DFT results

[r²SCAN] RhPd2Zn3 [#123]: CIE 1976 lightness = 80, a* coordinate in CIELAB color space = -2, CIELAB b* = 8, metric chroma C*ab = 8
[r²SCAN] PbSeO3 [#14]: effective mass of electrons along the crystallographic b axis = 0.97 m₀, me* at 14° from [101] = 1.6 m₀, me* at 16° from [10−1] = 6.8 m₀